- Ge6Si5C (Cm): r2SCAN mean distance from Ge to its nearest neighbour 2.240 Å